{"compound": "α-PbF2", "space_group": "Pnma", "system": "+1% biaxial strain in the (010) plane", "method": "SevenNet-0 (machine-learned potential)", "energy relative to the unstrained cell [meV/atom]": 0.640, "mean in-plane stress, positive in tension [GPa]": 0.597}
{"compound": "CdZnTe2", "space_group": "P3m1", "system": "-3% [11-20] uniaxial strain, lateral dimensions fixed", "method": "MACE-MPA-0 (machine-learned potential)", "energy relative to the unstrained cell [meV/atom]": 5.928, "uniaxial stress, positive in tension [GPa]": -1.950}
{"compound": "InGaAs2", "space_group": "P3m1", "system": "+3% biaxial strain parallel to (11-20)", "method": "PET-MAD-S 1.6 (machine-learned potential)", "energy relative to the unstrained cell [meV/atom]": 16.91, "mean in-plane stress, positive in tension [GPa]": 3.420}
{"compound": "W2Mo2S7Te", "space_group": "P3m1", "system": "+2.25% biaxial (0001) strain at constant perpendicular cell length", "method": "PBE+D3(BJ)", "energy relative to the unstrained cell [meV/atom]": 14.74, "mean in-plane stress, positive in tension [GPa]": 5.733}
{"compound": "CoAg2Cu2", "space_group": "R3m", "system": "+1.5% biaxial (0001) strain at constant perpendicular cell length", "method": "EAM (force field)", "energy relative to the unstrained cell [meV/atom]": 5.488, "mean in-plane stress, positive in tension [GPa]": 4.017}
{"compound": "Ba2TiSnO6", "space_group": "Amm2", "system": "uniaxial strain ∥ [001]: +2%", "method": "SevenNet-l3i5+D3(BJ) (machine-learned potential)", "energy relative to the unstrained cell [meV/atom]": 3.103, "uniaxial stress, positive in tension [GPa]": 3.523}
{"compound": "Cr3SnO8", "space_group": "C2/m", "system": "+2.25% biaxial (001) strain at constant perpendicular cell length", "method": "MACE-MPA-0 (machine-learned potential)", "energy relative to the unstrained cell [meV/atom]": 12.87, "mean in-plane stress, positive in tension [GPa]": 8.094}
{"compound": "goethite (HFeO2)", "space_group": "Pnma", "system": "-0.75% biaxial strain in the (001) plane", "method": "CHGNet 0.3.0 (machine-learned potential)", "remark": "not the ground state", "energy relative to the unstrained cell [meV/atom]": 0.609, "mean in-plane stress, positive in tension [GPa]": -1.446}
{"compound": "stannite Cu2CdSnSe4", "system": "uniaxial strain ∥ [110]: +1%", "method": "DFT-r2SCAN", "energy relative to the unstrained cell [meV/atom]": 0.449, "uniaxial stress, positive in tension [GPa]": 0.634}
{"compound": "Ni4SiGe3", "space_group": "Pm", "system": "+2.4% biaxial (010) strain at constant perpendicular cell length", "method": "DFT-PBE", "remark": "doubtful", "energy relative to the unstrained cell [meV/atom]": 13.60}
{"compound": "NbW3CN3", "space_group": "Cm", "system": "+3% biaxial strain parallel to (001)", "method": "MACE-MPA-0 (machine-learned potential)", "energy relative to the unstrained cell [meV/atom]": 36.35, "mean in-plane stress, positive in tension [GPa]": 17.96}
{"compound": "BiSbTe3", "system": "atomically thin sheet, biaxial in-plane strain ε = -1.5%", "method": "DFT-PBEsol", "energy relative to the unstrained cell [meV/atom]": 3.781, "mean in-plane stress, positive in tension [N/m]": -1.197}
{"compound": "Si5C3", "space_group": "Pm", "system": "+2% uniaxial strain along [100]", "method": "PET-MAD-S 1.6 (machine-learned potential)", "energy relative to the unstrained cell [meV/atom]": 4.339, "uniaxial stress, positive in tension [GPa]": 5.647}
{"compound": "Hf4PtS8TeSe", "system": "atomically thin sheet, biaxial in-plane strain ε = +0.75%", "method": "PET-OMat-S (machine-learned potential)", "energy relative to the unstrained cell [meV/atom]": 0.938, "mean in-plane stress, positive in tension [N/m]": 0.521}
{"compound": "BaZrAl4Ge4", "space_group": "P2/m", "system": "-1.5% biaxial (001) strain at constant perpendicular cell length", "method": "PET-OMAD-S (machine-learned potential)", "energy relative to the unstrained cell [meV/atom]": 5.147, "mean in-plane stress, positive in tension [GPa]": -2.669}
{"compound": "GaAlN2", "space_group": "R-3m", "system": "+2% biaxial strain in the (0001) plane, other dimensions held", "method": "revPBE+D3", "energy relative to the unstrained cell [meV/atom]": 14.07, "mean in-plane stress, positive in tension [GPa]": 11.77}